Calculations on rock-salt ZrP with r2SCAN (remark: doubtful: the k-mesh, or the interpolation on it, may be too coarse) yield a density of states within about 0.4 eV of the Fermi energy of 0.453 states/eV per atom.